Calculations on Zr3Pd2Pt2As4 (space group Fmm2, #42) with PET-MAD-S 1.6 (machine-learned potential) yield a highest zone-centre vibration of the computed cell of 236.6 cm⁻¹ and an energy of mixing from Zr3Pt4As4 and Zr3Pd4As4 in the I-42m structure of 5.622 meV/atom.
With r2SCAN+D3(BJ)-ATM, we obtain for MgSc2SnO6 (space group P-3m1, #164) a hole mass (harmonic mean over directions) of 1.908 m_e.
With r²SCAN, we obtain for the (010) face of Cu2CdSiSSe3 (space group Cm, #8) (11.9 Å thick) a computed smallest direct gap of 1.324 eV.
With vdW-DF-C09, we obtain for Mg2ZnCdS4 (space group Cm, #8) (remark: doubtful: it includes the strain energy of another functional's geometry) an energy of mixing from MgCdS2 and MgZnS2 in the Cm structure of 0.915 meV/atom.
Calculations on Mg4NiAu2 (space group R-3m, #166) with GGA-PBEsol yield a lowest optical phonon at the zone centre (negative if imaginary) of 55.74 cm⁻¹.
Calculations on RuRh2Ga3 (space group P4/mmm, #123) with r2SCAN+rVV10 yield a density of states within about 0.4 eV of the Fermi level of 0.297 states/eV per atom.
With r²SCAN, we obtain for the (001) face of nickel metavanadate (space group C2/c, #15) (10.6 Å thick) a largest spin moment on one atom of 1.648 μB.
Calculations on Hf2TiC2 (space group C2/m, #12) with r²SCAN yield a lattice constant a of 10.29 Å, a lattice constant b of 4.619 Å, a lattice constant c of 6.375 Å, a density of 10.16 g/cm³, a mean distance to the nearest neighbour of 2.157 Å and a β of the conventional cell of 112.3 °.
Calculations on AuInTe2 (space group I-42m) with MACE-MPA-0+D3(BJ) (machine-learned potential) yield a formation energy of -0.2 eV/atom.
Calculations on the (11-20) face of Co2BiO6 (space group P-31m, #162) (7.3 Å thick) with GGA-PBEsol (remark: doubtful) yield a work function of 6.3 eV.
Calculations on a neutral S vacancy in LaYS2 (space group R-3m) (28-atom cell) with HSE yield a density of states within about 0.4 eV of the Fermi level of 0.415 states/eV per atom.
With rVV10, we obtain for the Sr_Ca defect in CaCu4In (space group F-43m, #216) (site fraction 1/4) a density of states within about 0.4 eV of the Fermi level of 0.423 states/eV per atom.